Computed values

* monoclinic ordered Ta0.75Nb0.25S2 (space group C2/m), P on the S site (site 3 of 4), with 12.5% phosphorus: rev-vdW-DF2 DOS near E_F (about ±0.4 eV) 0.441 states/eV per atom
* monoclinic AlAs5Ga2In2 (space group Cm), neutral As monovacancy (next to 3 Ga and 1 In), 30-site supercell, all Δμ = 0 relative to the elemental phases: revPBE (remark: doubtful: it includes the strain energy of another functional's geometry) ΔE_f 2.35 eV